Calculated properties

We ran r²SCAN ΔSCF on r²SCAN+rVV10 geometries on a surface Ge atom (bonded to 3 Ge, and to Ti of the adsorbate; 0.4 Å below the adsorbate-free surface's top heavy atom) beside intact adsorbed TiCl4 on bare Ge(100), with buckled dimers (p(2×2)) (coverage 0.78 per nm²) (remark: its lab check passed, but had no case like this; a 3p hole stands in for the 3d one) and found that its Ge 3d5/2 binding energy (referenced to the vacuum level of the adsorbate-free surface, calibrated to one measured line) is 33.56 eV, its ΔE$_{B}$(Ge 3d5/2) relative to the substrate line is -0.24 eV, its Ge 3d5/2 core-level shift excluding final-state screening, relative to the same line of the substrate is -0.21 eV and its final-state component of the Ge 3d5/2 CLS (referenced to the substrate line) is -0.03 eV.